DFT results

r2SCAN predicts that a (110)-oriented surface of Rh₂AgSi (No. 123) (film 6.1 angstroms in thickness) has a density of states within about 0.2 eV of the Fermi energy of 0.682 states/eV per atom.
v2-sregTM gives V (Fd-3m) a density of states within about 0.2 eV of the Fermi energy of 1.474 states/eV per atom.
SCAN+rVV10 predicts that a (110)-oriented surface of VRhNiZn (No. 99) (film 7.7 angstroms in thickness) has a density of states within about 0.2 eV of the Fermi energy of 0.795 states/eV per atom.
HISS predicts that a (112̄0)-oriented surface of InVSe₂ (No. 187) (film 9.8 angstroms in thickness) has a density of states within about 0.2 eV of the Fermi energy of 0.201 states/eV per atom.
mBEEF gives a (101̄0)-oriented surface of Sc₂Au₃In (No. 164) (film 4.1 angstroms in thickness) a density of states within about 0.2 eV of the Fermi energy of 0.790 states/eV per atom.
HSE06 predicts that Ti4MoBi (C2/m) has a density of states within about 0.2 eV of the Fermi energy of 0.395 states/eV per atom.
optPBE-vdW predicts that a (010)-oriented surface of Rb₂WF₄Cl₂ (No. 12) (film 12.3 angstroms in thickness) has a density of states within about 0.2 eV of the Fermi energy of 1.179 states/eV per atom.
r2SCAN+D4 gives a (110)-oriented surface of ordered Ba₀.₅Ca₀.₅Au (No. 123) (film 10.6 angstroms in thickness) (remark: doubtful) a density of states within about 0.2 eV of the Fermi energy of 0.677 states/eV per atom.
optB86b-vdW gives the (11-20) surface of PdCo2NiGe2 (P3m1) (4.0 Å film) a density of states within about 0.2 eV of the Fermi energy of 0.987 states/eV per atom, a degree of spin polarisation around EF of -47.46 % and a maximum site-projected spin moment of 1.519 Bohr magnetons.
PBEsol predicts that a (010)-oriented surface of Ba₂YS₃ (No. 12) (film 6.3 angstroms in thickness) has a density of states within about 0.2 eV of the Fermi energy of 0.379 states/eV per atom.
HSE06 gives a (010) film of W5Ag (about 14 Å thick ({100} on the underlying cubic axes), with Re for the outermost W) a density of states within about 0.2 eV of the Fermi energy of 0.641 states/eV per atom.
PBEsol predicts that a (100)-oriented surface of Pd₂Al (No. 62) (film 8.1 angstroms in thickness) has a density of states within about 0.2 eV of the Fermi energy of 0.443 states/eV per atom.
r2SCAN predicts that Sc₂Ti₂Sn₂O (No. 139) has a density of states within about 0.2 eV of the Fermi energy of 0.860 states/eV per atom.
BEEF-vdW gives the (101) surface of Fe2CoB2 (P4/mbm) (6.3 Å film) a density of states within about 0.2 eV of the Fermi energy of 0.871 states/eV per atom, a degree of spin polarisation around EF of -35.46 % and a maximum site-projected spin moment of 2.311 Bohr magnetons.
PBEsol predicts that a (110)-oriented surface of Rh₅Pt₃ (No. 123) (film 7.7 angstroms in thickness) (remark: doubtful) has a density of states within about 0.2 eV of the Fermi energy of 1.613 states/eV per atom.
r2SCAN+rVV10 gives a (110)-oriented surface of TiNi₄ (No. 87) (film 7.9 angstroms in thickness) a density of states within about 0.2 eV of the Fermi energy of 0.969 states/eV per atom.